First-principles data

* NaCa6Mn7Te14 [P-3]: r2SCAN+DMFT at 600 K with a fixed double counting, paramagnetic paramagnetic DMFT band gap 0.0 eV, maximum DMFT instantaneous local moment √⟨m_z²⟩ 4.55 μB, maximum single-axis long-lived local moment of the paramagnetic phase from DMFT 4.50 μB
* TmScCr4Si4 [P4/mmm], double counting: fixed, bands: pbesol, kelvin: 600: PBEsol+DMFT at 600 K with a fixed double counting, paramagnetic (remark: 4f levels left out; 4f moments left out) paramagnetic DMFT band gap 0.0 eV, m*/m_DFT from DMFT 3.87, Sommerfeld coefficient γ per formula unit from DMFT 163.6 mJ/(mol K²), long-time μ_loc (DMFT) 1.96 μB, instantaneous on-site magnetic moment m_inst (DMFT) 2.74 μB
* W2Mo2Mn3 [P6/mmm]: PBEsol+DMFT at 600 K with a fixed double counting, paramagnetic paramagnetic DMFT band gap 0.0 eV, m*/m_DFT from DMFT 1.88, Sommerfeld coefficient γ per formula unit from DMFT 50.2 mJ/(mol K²), maximum DMFT instantaneous local moment √⟨m_z²⟩ 2.25 μB, maximum single-axis long-lived local moment of the paramagnetic phase from DMFT 0.98 μB
* Os1 Ru1 Ti2 [Fm-3m, #225], double counting: fixed, bands: r2scan, kelvin: 600: r2SCAN+DMFT at 600 K with a fixed double counting, paramagnetic paramagnetic DMFT band gap 0.0 eV, m*/m_DFT from DMFT 1.07, Sommerfeld coefficient γ per formula unit from DMFT 1.7 mJ/(mol K²), maximum single-axis long-lived local moment of the paramagnetic phase from DMFT 0.03 μB, maximum DMFT instantaneous local moment √⟨m_z²⟩ 1.53 μB
* C2 Mn4 Mo1 [P2_1, #4]: r2SCAN+DMFT at 600 K with a fixed double counting, paramagnetic paramagnetic DMFT band gap 0.0 eV, instantaneous on-site magnetic moment m_inst (DMFT) 2.92 μB, long-time μ_loc (DMFT) 2.35 μB
* Fe4 Si2 Zr1 [Pnnm, #58], double counting: fixed, bands: r2scan, kelvin: 600: r2SCAN+DMFT at 600 K with a fixed double counting, paramagnetic paramagnetic DMFT band gap 0.0 eV, maximum single-axis long-lived local moment of the paramagnetic phase from DMFT 1.10 μB, maximum DMFT instantaneous local moment √⟨m_z²⟩ 2.01 μB
* Li3 Mg1 N12 Ti6 V2 [P-1, #2], double counting: following, bands: pbesol, kelvin: 600: PBEsol+DMFT at 600 K, paramagnetic paramagnetic DMFT band gap 0.0 eV
* C8 N16 Na4 Pb1 Ti3 [R-3m, #166], double counting: fixed, bands: pbesol, kelvin: 600: PBEsol+DMFT at 600 K with a fixed double counting, paramagnetic paramagnetic DMFT band gap 0.0 eV, m*/m_DFT from DMFT 2.09, Sommerfeld coefficient γ per formula unit from DMFT 60.2 mJ/(mol K²), maximum single-axis long-lived local moment of the paramagnetic phase from DMFT 0.52 μB, maximum DMFT instantaneous local moment √⟨m_z²⟩ 1.41 μB
* Fe5GeSi4 [R-3m], u: 7.3, double counting: fixed, bands: pbesol, kelvin: 600: PBEsol+DMFT at 600 K with U = 7.3 eV and a fixed double counting, paramagnetic paramagnetic DMFT band gap 0.0 eV, m*/m_DFT from DMFT 1.54, Sommerfeld coefficient γ per formula unit from DMFT 16.7 mJ/(mol K²), maximum single-axis long-lived local moment of the paramagnetic phase from DMFT 0.45 μB, maximum DMFT instantaneous local moment √⟨m_z²⟩ 1.70 μB
* Co4 Pd1 [R-3m, #166], double counting: fixed, bands: pbesol, kelvin: 600: PBEsol+DMFT at 600 K with a fixed double counting, paramagnetic paramagnetic DMFT band gap 0.0 eV, m*/m_DFT from DMFT 2.44, Sommerfeld coefficient γ per formula unit from DMFT 77.4 mJ/(mol K²), maximum single-axis long-lived local moment of the paramagnetic phase from DMFT 1.05 μB, maximum DMFT instantaneous local moment √⟨m_z²⟩ 1.71 μB
* Ba1 N1 Ni1 [Pnma, #62], double counting: following, bands: r2scan, kelvin: 600: r2SCAN+DMFT at 600 K, paramagnetic paramagnetic DMFT band gap 0.0 eV, m*/m_DFT from DMFT 1.42, Sommerfeld coefficient γ per formula unit from DMFT 4.9 mJ/(mol K²), maximum single-axis long-lived local moment of the paramagnetic phase from DMFT 0.17 μB, maximum DMFT instantaneous local moment √⟨m_z²⟩ 1.00 μB
* Co1 La2 N2 [I4/mmm, #139], double counting: fixed, bands: r2scan, kelvin: 600: r2SCAN+DMFT at 600 K with a fixed double counting, paramagnetic paramagnetic DMFT band gap 0.0 eV, maximum single-axis long-lived local moment of the paramagnetic phase from DMFT 1.03 μB, maximum DMFT instantaneous local moment √⟨m_z²⟩ 1.64 μB